First-principles data

bare β-Ga2O3(010), surface Ga atom (bonded to H and 3 O; 0.2 Å above the adsorbate-free surface's top heavy atom) beside reacted SiH3(NiPr2) (split into C6H16NSi (on Ga and O) and H (on Ga)), coverage 0.73 per nm²
functional: r2SCAN on r2SCAN+rVV10 geometries
remark: the surface is metastable, as it has a lower form; other products may be lower
Bader charge of Ga (ground state): 1.60 e
Bader charge of Ga (with the core hole, counting its charge): 1.97 e